Calculations on NiTe$_{2}$O$_{5}$ (Pnma) (double counting: following, kelvin: 600) with r²SCAN+DMFT at 600 K, paramagnetic yield a DMFT gap in the paramagnetic phase of 4.2 eV, a maximum persistent local magnetic moment along one axis in the paramagnetic state (DMFT) of 1.88 μ_B and a largest unscreened (instantaneous) local moment along one axis within DMFT of 1.92 μ_B.

With r²SCAN+DMFT at 600 K with a fixed double counting, paramagnetic, we obtain for tetragonal Cr$_{5}$Si$_{3}$ (double counting: fixed, kelvin: 600) a DMFT gap in the paramagnetic phase of 0.0 eV. In the lab, Cr5Si3 (I4/mcm) shows a band gap of 0 eV (metallic, no gap).